First-principles data

Task: estimate the r²SCAN result for the (331) surface of FeCo3 in Fm-3m.
Answer: surface energy σ 2.6 J/m²

Task: estimate the r²SCAN result for Sn2Co3 in R-3m.
Answer: G 61 GPa and Young's modulus (Y) 154 GPa

Q: What does r2SCAN+rVV10 give for a (112)-oriented surface of Sb5Se in Imm2?
A: The surface energy σ is 0.4 J/m².

Task: estimate the r2SCAN+rVV10 result for a (010)-oriented surface of NbCu2NaS4 in Ama2.
Answer: valence band maximum below the vacuum level 5.2 eV